Calculated properties

r2SCAN+rVV10 gives the reaction [C3H4F3S]* + Ru(EtCp)2 → EtCp* + [C3H4F3S]Ru(EtCp) (Ru(EtCp)2 = bis(ethylcyclopentadienyl)ruthenium) at a full inhibitor layer of CF3C2H4SH (bound by CF3C2H4SH → C3H4SF3* + ½ H2; 5.6 per nm²), less one molecule per cell, on TiN (100), bare (supercell area of 1.78 nm²) (remark: not checked against measurements; from a constrained structure, not a true saddle) a ΔE‡ relative to the separated reactants of 5.31 eV and an activation barrier from the adsorbed state of 6.02 eV.